Computed values

At the LAK on r2SCAN geometries level, hexagonal InN (P63mc) in which Se substitutes for 2.78% of the N (dopant concentration 8.9×10²⁰ cm⁻³) (periodic array of neutral dopants, at the undoped r2SCAN lattice, no spin-orbit coupling) (remark: not checked against measurements) shows a height of the Fermi level above the conduction band bottom of 1.503 eV.
At the TASK on r2SCAN geometries level, In2O3 (Ia-3) with Re on 3.12% of the In sites (9.5×10²⁰ cm⁻³) (periodic array of neutral dopants, site beside 6 O, at the undoped r2SCAN lattice, site symmetry -3, no spin-orbit coupling) (remark: not checked against measurements) shows a height of the Fermi level above the conduction band bottom of 1.085 eV.
At the HSE06 on r2SCAN geometries level, rhombohedral InGaZnO4 (R3m) with V substituting for 11.1% of the Zn (1.4×10²¹ dopants per cm³) (crystal with Ga and Zn in separate layers, periodic array of neutral dopants, at the undoped r2SCAN lattice, no spin-orbit coupling) (remark: not checked against measurements) shows an E_F − E_C (rigid-band approximation, undoped host at the same electron concentration) of 1.329 eV and a rigid-band density of states at the Fermi level of the undoped host at the same electron concentration of 2e+21 per eV per cm³.
According to DFT-r2SCAN, titanium-doped Zn2SnO4 (P4122) (Ti on 3.12% of Zn sites, 7.7 × 10²⁰ Ti atoms per cm³) (periodic array of neutral dopants, site beside 6 O, at the undoped r2SCAN lattice, no spin-orbit coupling) (remark: not checked against measurements) has a height of the Fermi level above the conduction band bottom of 0.960 eV.
According to TASK on r2SCAN geometries, α-Ga2O3 (R-3c) with H at 2.08% of the O positions and a dopant density of 1.3 × 10²¹ /cm³ (periodic array of neutral dopants, at the undoped r2SCAN lattice, no spin-orbit coupling) (remark: not checked against measurements; the Fermi level is uncertain) has a height of the Fermi level above the conduction band bottom of 0.788 eV.
According to LAK on r2SCAN geometries, ZnO (P63mc) with P on 1.39% of the Zn sites (5.9×10²⁰ cm⁻³) (periodic array of neutral dopants, at the undoped r2SCAN lattice, site symmetry 3m, no spin-orbit coupling) (remark: not checked against measurements) has an E_F − E_C (undoped host with the same number of electrons in jellium) of 1.442 eV.
According to DFT-r2SCAN, Ta-substituted InGaZnO4 (R3m, 11.1% of the Zn sublattice, 1.4×10²¹ cm⁻³) (crystal with Ga and Zn in separate layers, periodic array of neutral dopants, at the undoped r2SCAN lattice, site symmetry m, no spin-orbit coupling) (remark: not checked against measurements; another form is close in energy, and other methods may prefer it) has an E_F − E_C (undoped host with the same number of electrons in jellium) of 1.887 eV.
According to HSE06 on r2SCAN geometries, Zn2SnO4 (P4122) with 6.25% Sb substitution for Zn (1.5×10²¹ cm⁻³) (periodic array of neutral dopants, site beside 4 O, at the undoped r2SCAN lattice, site symmetry 2, no spin-orbit coupling) (remark: not checked against measurements; the Fermi level is uncertain) has a height of the Fermi level above the conduction band bottom of 0.950 eV.